Computed values

r²SCAN run on copper substituting for silicon with added hydrogen close to the interface between SiO2 and Si(001), 3.6 Å into the Si from interface 1 (remark: one site in one model; not checked against measurements) finished: binding energy (positive if bound) relative to a free H atom (charge 0 before and after) = 2.82 eV, binding energy (positive if bound) relative to a free H atom (charge -1 before and after) = 2.50 eV, binding energy (positive if bound) relative to a free H atom (charge -2 before and after) = 2.56 eV, binding energy (positive if bound) relative to a free H atom (Fermi level at the VBM of Si) = 2.82 eV, binding energy (positive if bound) relative to a free H atom (Fermi level at mid-gap of Si) = 2.59 eV, binding energy (positive if bound) relative to a free H atom (Fermi level at the CBM of Si) = 2.50 eV